Computed values

| Formula | Symmetry | Case | Functional | Result |
|---|---|---|---|---|
| Li4RhIrO6 | No. 5 | Ir-193 Mossbauer data | r²SCAN | Ir Mössbauer isomer shift with respect to iridium metal -0.35 mm/s |
| C9H12O5 | No. 4 | - | r²SCAN+rVV10 | hull distance 193 meV atom⁻¹; cohesive energy (E_coh) 4.74 eV atom⁻¹; density 1.52 g cm⁻³ |
| Cs3Tl3CdBr8 | No. 166 | - | r²SCAN+rVV10 | calculated minimum direct band gap 3.60 eV; calculated electronic band gap Eg with SOC included 3.32 eV |
| strontium aluminosilicate | No. 165 | - | r²SCAN | in-plane electron effective mass m*ab 0.47 m₀; effective mass of electrons along the crystallographic c axis 0.51 m₀ |